- nitrided SiO2/4H-SiC (polar faces), Si atom (bonded to 1 H at 1.74 Å and 4 C at 1.90 to 1.98 Å; bonded to the added H; 3.2 Å into the 4H-SiC from the interface at the Si face (0001) of 4H-SiC) at interstitial H (charge -1; 2.5 Å into the 4H-SiC from the interface at the Si face (0001) of 4H-SiC) in a stack: PBEsol ΔSCF on HSE06 geometries (remark: atoms' shifts narrowly missed their lab check; one small model of the interface; the frozen core made Si's shifts 12% too large in test molecules) core-level Si 2p binding-energy shift (relative to the same atom without the defect) -0.55 eV, initial-state part of the Si 2p shift (relative to the same atom without the defect) -0.49 eV, final-state (screening) part of the Si 2p shift (relative to the same atom without the defect) -0.06 eV
- SiO2 on Si(110), Si atom (bonded to 1 F at 1.59 Å, 2 O at 1.60 to 1.61 Å and 1 Si at 2.32 Å; bonded to the added F; 1.3 Å into the amorphous SiO2 from the interface) at a Si dangling bond (backed by two O and one Si) with added F (charge 0; 1.7 Å into the amorphous SiO2 from the interface) in a stack: PBEsol ΔSCF on HSE06 geometries (remark: atoms' shifts narrowly missed their lab check; one small model of the interface; the frozen core made Si's shifts 12% too large in test molecules; includes this model's interface dipole) core-level Si 2p binding-energy shift (relative to the mean line inside the Si without the defect) 2.51 eV, initial-state part of the Si 2p shift (relative to the mean line inside the Si without the defect) 1.13 eV, final-state (screening) part of the Si 2p shift (relative to the mean line inside the Si without the defect) 1.38 eV